Crystal; Space group; System; Theory; Remark; VBM depth below vacuum [eV]
BiSbSeTe2; -; 2D form; DFT (PBEsol); doubtful; 4.42
monoclinic ZrTi2SnS8; Pm; 2D form, 2-layer stack; DFT-LDA; -; 6.24
(11-20)-oriented rhombohedral ScAgS2 surface; R3m; film thickness 5.5 Å; DFT (PBE); -; 5.57
Sb4S3Te3; -; neutral S antisite on the Te site (site 1 of 3) in a sheet, 20 atoms/cell; DFT (PBE); doubtful; 5.10
Ga2TeSe; -; sheet; PBE0@PBE; doubtful; 5.76
(100)-oriented tetragonal InGaAl2N4 surface; I-4; film thickness 4.6 Å; DFT (PBE); -; 4.64
(001)-oriented orthorhombic hafnium oxide surface; Pbca; film thickness 10.2 Å; HSE06@PBE; -; 8.43
Ga2AlNP2; -; film with its surfaces parallel to the (010) planes, approximately 7 Å thick, indexed in the unit cell of the ordered structure; HSE06@PBE; -; 6.05